Computed values

two-layer stack of CdI2-type ZnBr2 atop PtSe2 in antiparallel AbC BaC order, sites lettered from the bottom, anions in capitals, strained to a common lattice by rev-vdW-DF2 with spin-orbit coupling (remark: not checked against measurements) → E_VBM(Γ) − E_vac (top side) -5.552 eV, proportion of the valence-band-edge state localised in layer 1 from the bottom 100 %, proportion of the valence-band-edge state localised in layer 2 from the bottom 0.00 %, vacuum-aligned CBM (top-side vacuum, 0.44 of the way from Γ to M) -4.402 eV, CBM weight on layer 1 from the bottom 97 %, CBM weight on layer 2 from the bottom 3 %
antimony telluride (Sb2Te3), lattice Te atom given an initial recoil energy, tetradymite structure, bonded to 3 Sb, 140-atom cell at 0 K, at r2SCAN+rVV10's lattice, kicked about 3° off [11-20], 42° from pointing at a bonded neighbour, on a line that passes 0.2 Å from the Te atom 4.3 Å ahead, one trajectory after a recoil of 8.29 eV by RPBE on r2SCAN geometries (remark: not checked against measurements) → highest potential energy of any trajectory frame, referenced to the ideal crystal 5.91 eV
Ti on W's site in amorphous Ni55W45, mean over sites by r²SCAN (remark: this method missed its lab check; a learned potential made the glass; only 1 site gave a value; sites were chosen for an easy hop of the host's atom) → activation energy of the vacancy hop relative to that of W itself (difference in barriers minus vacancy binding) -0.71 eV
amorphous In-Ga-Zn oxide (In:Ga:Zn = 5:1:6), O atom (of a hydroxyl; neighbours In at 2.19 Å (which has 5 O), In at 2.19 Å (6 O), In at 2.25 Å (5 O); H at 0.969 Å; 0.97 Å from the defect) at interstitial H (charge +1; as a hydroxyl; nearest metals In at 2.5 Å, In at 2.6 Å, In at 2.7 Å, Ga at 2.7 Å and Zn at 3.0 Å), 1 eV broadening, energy scale calibrated to ZnO's measured peak by r2SCAN with a full core hole (remark: such values missed their lab check; a learned potential made the glass) → oxygen K-edge photoabsorption onset (defined by σ reaching 0.25 Mb) 533.78 eV, intensity-weighted mean energy of the O K-edge absorption (528–548 eV) 539.25 eV, E_peak (O K-edge XAS, peak 1 of 3) 535.3 eV, position of the 2nd of 3 oxygen K-edge absorption peaks 539.9 eV, O K-edge absorption peak energy (3rd of 3 peaks) 542.1 eV
4H-SiC (P63mc), Sc on Si's site next to Si on C's site, 4H polytype, charge 0, spin 1/2, on the quasi-cubic site of C and the quasi-cubic site of Si, about C3v symmetry, nucleus: Si with 3 Si at 2.17 to 2.18 Å and 1 Sc at 2.53 Å, part of the defect and with the most spin by HSE06 (remark: the isotropic part lacks core polarization) → ²⁹Si a_iso -133 MHz, ²⁹Si anisotropic HFCC A_aniso (A∥ = A_iso + 2A_aniso) -66.5 MHz
interstitial O near the interface of Al2O3 on Ge(001), 1.5 Å into the Ge from interface 2, the lower (001) face of Ge against Al2O3, bonded to 2 Ge at charge 0, bonded to 1 Al + 2 Ge at charge -2 by HSE06 (remark: one site in one model) → total spin magnetic moment (q = 0) 0.00 μ_B, shortest interatomic distance from the O atom to a bonded neighbour, Ge, charge state 0 1.744 angstrom, intrinsic atomic orbital charge, O atom, q = 0 -0.84 e
monoclinic hafnium oxide, zirconium–nitrogen defect pair (Zr_Hf–N_O), charge -1, on the O site with 4 Hf at 2.14 to 2.25 Å by r²SCAN → QTAIM charge of a single O atom 3.3 Å away from the defect centre -1.35 e, q_Bader(O) for one atom 3.5 Å from the defect center (lower of 2 distinct values at this distance) -1.35 e, partial charge q from Bader analysis of one O atom 3.5 Å away from the defect center, the higher in signed value of 2 types there -1.29 e, O Bader charge averaged over 2 atoms located 3.9 Å from the center of the defect -1.29 e, QTAIM charge of a single Hf atom 4.1 Å away from the defect centre 2.64 e, QTAIM charge of a single O atom 4.1 Å away from the defect centre -1.30 e
quartz (silica) (P3221), hafnium–germanium defect pair (Hf_Si–Ge_Si), charge -1, spin 1/2, about C1 symmetry, nucleus: O with 1 Si at 1.61 Å, 1 Ge at 1.96 Å and 1 Hf at 2.55 Å, 1.96 Å from the atom with the most spin by r2SCAN on HSE06 geometries (remark: a lower, rearranged state exists) → quadrupolar coupling constant χ of oxygen-17 3.85 MHz, spin-up minus spin-down electron count in the atom's Voronoi cell 0.158 electrons
bare Ni(111), reaction N2H4 → NHNH2* + H* (dissociative adsorption), 0.83 nm² cell by transition-state theory on RPBE//r2SCAN+rVV10 (remark: r2SCAN+rVV10 missed its lab check on barriers) → log10 of the reaction rate per free site in s⁻¹ from the gas at 1 Torr and 300 °C -4.9, log10 of the reaction rate per free site in s⁻¹ from the gas at 1 Torr and 400 °C -4.0, log10 of the rate constant in s⁻¹ from the adsorbed state at 100 °C 0.0, log10 of the rate constant in s⁻¹ from the adsorbed state at 200 °C 2.8, log10 of the rate constant in s⁻¹ from the adsorbed state at 300 °C 4.5, log10 of the rate constant in s⁻¹ from the adsorbed state at 400 °C 5.8
hexagonal tantalum disilicide (TaSi2) (P6222), sulfur hopping between interstitial positions, at rest S takes a site of Si and pushes that atom out, at the highest saddle for diffusion along [001], S next to 4 Si and 4 Ta, host Si displaced off the lattice sites by r²SCAN → QTAIM atomic charge q(S) -1.18 e, Bader atomic volume of sulfur 15.8 Å³
intermediate in the aqueous cleavage of the Si-Si bond of SiH-Si at a corner of a ten-atom cage cut from silicon and capped with H, as on a (111) face (a cluster model of silicon) by water (helped by NH3), 3 further explicit waters, etchant at 1 mol/L, direct path with no adduct; at this point: with the bond broken and a new group on the center by ωB97M-V/SMD//B3LYP-D4 → Wiberg bond order between the central Si and the leaving Si 0.37, IAO charge on the central Si atom 0.57 e, IAO-derived partial atomic charge on the Si being displaced -0.16 e, Si-O WBO (newly formed bond) 0.55
attack of aqueous F⁻, accompanied by NH4⁺, that breaks the Si–Si bond of the Si cluster model SiH(SiH3)(OH)-SiH3, 3 further explicit waters, etchant at 1 mol/L, its parts already together, an alternative to the lowest path found, associative path by LC-ωPBE-D3(BJ)/SMD//B3LYP-D4 (remark: this method missed its lab check) → Δ‡G at 25 °C (greatest increase from the reactants or any preceding local minimum) 85.0 kJ/mol
magnesium- and zirconium-codoped wurtzite AlN, with 16.7% and 16.7% of cation sites occupied, respectively, (0001) film at +1% biaxial strain, one quasi-random Al32Mg8Zr8N48 cell, uniform polarization reversal through the layered hexagonal structure by HSE06 on r2SCAN+rVV10 geometries → calculated E_g (at the transition state) 1.7 eV
atomic Al adsorbed on Al-terminated RuAl(100) precovered with 14.9 Al per nm², 1.61 nm² cell by r2SCAN+rVV10//rev-vdW-DF2 (remark: the same calculation in rev-vdW-DF2 missed its lab check on clean surfaces; the layer is metastable) → ΔE_form vs. Al(s) -0.01 eV
subsurface interstitial H under the stepped Ru(10-15) surface, the most weakly bound atom of an adsorbed layer of 9.9 H atoms/nm² (10 per cell), with the others left on the surface, most stable site up to 2.15 Å deep by rev-vdW-DF2 (remark: this method missed its lab check on pure metals) → ΔE relative to on-surface H 0.81 eV
uncovered (111) face of iridium, band of the rock of NH2 bonded to two Ir (2 modes per cell) at the reacting site after the step N2H4 → NH2* + NH2* (N2H4 dissociates at its N-N bond), 1.0 nm² cell by r2SCAN+rVV10 (remark: not checked against measurements; the product may have lower forms) → infrared band strength per cell for out-of-plane polarisation 0.0 km/mol